Computed values

r2SCAN+rVV10 gives a surface Ir atom (bonded to 9 Ir, and to O of the adsorbate; 1.2 Å below the adsorbate-free surface's top heavy atom; one of 2 alike) beside intact adsorbed RuO4 on Ir(111), with a quarter layer of O in fcc hollows (2×2) (coverage 0.98 per nm²) (remark: a bond of the surface opens) a shortest bond length Ir-Ir of 2.70 Å, a longest bond length Ir-Ir of 2.77 Å and a bond length Ir-O (to the adsorbate) of 1.96 Å.